Calculated properties

| Compound | Symmetry | System | Functional | Remark | Result |
|---|---|---|---|---|---|
| MgSrGe | Pnma | - | OFR2 | - | calculated band gap 0.24 eV |
| NiCo4 | I4/m | - | HSE06 | doubtful: the cell isn't fully relaxed | density of states within about 0.4 eV of the Fermi level 0.400 states/eV per atom; spin polarisation near the Fermi level -48.67 %; largest spin moment on one atom 2.071 μB |
| Al2NiRhLa | P4/nmm | (100) face, 4.3 Å thin film | r2SCAN | - | density of states within about 0.2 eV of the Fermi level 0.538 states/eV per atom |
| Lu2GeSiO7 | Cm | neutral copper at an interstitial site (Cu_i), calculated in a cell of 33 atoms | BLYP+D3 | - | net spin moment of the cell 0.995 μB; largest spin moment on one atom 0.393 μB |
| ZnRu2YLa | Imm2 | neutral yttrium vacancy (V_Y), calculated in a cell of 30 atoms | r2SCAN | - | density of states within about 0.4 eV of the Fermi level 0.622 states/eV per atom |
| VMo4GeSi2 | I4/mcm | (101) surface, 8.6 Å film | HSEsol | doubtful: it includes the strain energy of another functional's geometry | surface energy 2.53 J/m2 |
| W3MoCu2Al10 | P4/mmm | neutral W vacancy (next to 8 Al and 4 Cu), 32-atom cell, from the pure elements | PBEsol | - | defect formation energy 1.83 eV |
| La5Ga2Sn | I4/mcm | - | r2SCAN | - | lattice constant a 8.562 Å; lattice constant c 13.60 Å |
| cinnabar-type mercury selenide | - | silicon-for-mercury substitution (Si_Hg), 1-in-12 replacement | rVV10 | - | calculated gap between filled and empty levels 0.000 eV |
| RhIrMnHf | F-43m | neutral rhodium on the manganese site (Rh_Mn), 32-atom simulation cell, with respect to the elemental phases | SevenNet-0 (machine-learned potential) | - | defect formation energy -0.05 eV |
| Sn5NiY3 | P-62m | (10-10) face, 19.9 Å thin film | r2SCAN | - | density of states within about 0.2 eV of the Fermi level 0.491 states/eV per atom |
| CrCs2F6 | Fm-3m | (110) face, 6.3 Å thin film | r2SCAN+rVV10 | doubtful: it includes the strain energy of another functional's geometry | surface energy 0.16 J/m2 |
| Y5Ge3C | P6_3/mcm | zinc-for-germanium substitution (Zn_Ge), 1-in-12 replacement | r2SCAN | - | substitution energy 1.20 eV |
| cubic ZnSe | - | B atom occupying a Zn lattice site, substituted fraction x = 1/16 | PBEsol+D3 | doubtful: it includes the strain energy of another functional's geometry | substitution energy 3.10 eV |
| NaLi4NBr2 | R-3m | (11-20) surface, 5.7 Å film | HSE12s | - | ionization energy 3.99 eV |
| Ga4Se3S2 | C2/m | - | MS0 | - | density of states within about 0.4 eV of the Fermi level 0.198 states/eV per atom |
| Zn3Ir2Ca3 | Cmcm | (001) face, 7.4 Å thin film | r2SCAN+SOC | - | density of states within about 0.2 eV of the Fermi level 0.177 states/eV per atom |
| TiHfSi2O8 | Cm | neutral oxygen vacancy (V_O) (site 3 of 8), calculated in a cell of 36 atoms | GAM | - | net spin moment of the cell 2 μB |
| Mn2NbHf | P4/mmm | (110) face, 4.3 Å thin film | LDA | - | work function 4.36 eV |
| Rh3Ir | Pmmm | (110) face, 8.8 Å thin film | r2SCAN+SOC | doubtful | density of states within about 0.2 eV of the Fermi level 1.355 states/eV per atom |
| PtIr5 | Cmmm | (100) face, 7.7 Å thin film | HSEsol | - | work function 5.87 eV |
| Ir4BaSi4 | I4/m | (001) face, 4.1 Å thin film | LDA | doubtful: it includes the strain energy of another functional's geometry | surface energy 1.91 J/m2 |
| Al6PtLa2Si4 | R-3m | (10-11) face, 7.2 Å thin film | HSE06 | - | density of states within about 0.2 eV of the Fermi level 0.235 states/eV per atom |
| CoTaSi | Pnma | germanium-for-silicon substitution (Ge_Si), 1-in-8 replacement | PBEsol | - | substitution energy 0.88 eV |